HSE06 on r²SCAN geometries run on Ge-doped anatase TiO2 (I41/amd) with 6.25% of the Ti sites substituted (1.8×10²¹ cm⁻³), periodic array of neutral dopants, at the undoped r2SCAN lattice, no spin-orbit coupling (remark: not checked against measurements) finished: v_doped/v_undoped (conduction band velocity, supercell folding corrected, at the filling level for one electron per dopant) = 0.98, spectral weight of the unfolded conduction band at the level corresponding to one electron per dopant = 90 %, fraction of conduction-band weight on germanium at the level one electron per dopant would fill to = 0.0 %, projected weight of the undoped conduction band on the atom to be replaced, at the level one electron per dopant would reach = 6.0 %
LAK on r²SCAN geometries run on AlSb (F-43m) with Ge on 3.12% of the Al sites (5.4×10²⁰ cm⁻³), periodic array of neutral dopants, at the undoped r2SCAN+rVV10 lattice, no spin-orbit coupling (remark: not checked against measurements) finished: v_doped/v_undoped (conduction band velocity, supercell folding corrected, at the filling level for one electron per dopant) = 0.99, spectral weight of the unfolded conduction band at the level corresponding to one electron per dopant = 79 %, fraction of conduction-band weight on germanium at the level one electron per dopant would fill to = 3.7 %, projected weight of the undoped conduction band on the atom to be replaced, at the level one electron per dopant would reach = 1.3 %
LAK on r²SCAN geometries run on diamond (space group Fd-3m) doped with 1.56 at.% substitutional silicon on carbon sites (2.8×10²¹ atoms/cm³), periodic array of neutral dopants, at the undoped r2SCAN lattice, no spin-orbit coupling (remark: not checked against measurements) finished: v_doped/v_undoped (conduction band velocity, supercell folding corrected, at the filling level for one electron per dopant) = 1.03, spectral weight of the unfolded conduction band at the level corresponding to one electron per dopant = 92 %, fraction of conduction-band weight on silicon at the level one electron per dopant would fill to = 3.3 %, projected weight of the undoped conduction band on the atom to be replaced, at the level one electron per dopant would reach = 1.6 %
HSE06 on r²SCAN geometries run on 3C-SiC crystal (F-43m) with 1.8×10²¹ indium atoms per cubic centimeter incorporated on 3.7% of its carbon sites, periodic array of neutral dopants, at the undoped r2SCAN lattice, no spin-orbit coupling (remark: not checked against measurements; dopant states pin the Fermi level, so the carrier count is an estimate) finished: band velocity relative to the undoped band's (corrected for the array's band folding, conduction band, at the level that 0.5 electrons per dopant would reach) = 1.07, spectral weight kept by the unfolded band (conduction band, at the level that 0.5 electrons per dopant would reach) = 77 %, share of the band on In (conduction band, at the level that 0.5 electrons per dopant would reach) = 11 %, share of the band on the replaced atom before doping (conduction band, at the level that 0.5 electrons per dopant would reach) = 1.1 %